r²SCAN+U+rVV10 run on Rb₂V₂HCl₅ in Amm2 finished: maximum on-site magnetic moment = 1.94 Bohr magnetons, volume magnetization μ0M = 0.00 T, min(E_non-FM) − EFM = -170 meV per magnetic atom